Computed values

Q: What does PBE0, of the electrons alone, at long wavelengths give for BaSr7Ac8Ga8Ti8O48 (space group F-43m)?
A: The index of refraction (n) is 2.120 and the n_max − n_min is 0.000.

Q: What does r2SCAN, of the electrons alone, at long wavelengths give for CaTiO3 (space group Pca21)?
A: The index of refraction (n) is 2.303 and the n_max − n_min is 0.048.
Experiment gives CaTiO3 (perovskite, Pnma) a refractive index of 2.38 (at 589 nm, single value). Experiment gives CaTiO3 (perovskite, orthorhombic, Pnma) a size of the birefringence of 0.002 (single crystal, at 589 nm).

Task: estimate the HSE06+D3, of the electrons alone, at long wavelengths result for YIrSe3 (space group Pnma).
Answer: index of refraction (n) 3.551 and n_max − n_min 0.589

Task: estimate the HSE06, of the electrons alone, at long wavelengths result for BaLaNb2O3N3 (space group P1).
Answer: index of refraction (n) 2.607 and n_max − n_min 0.168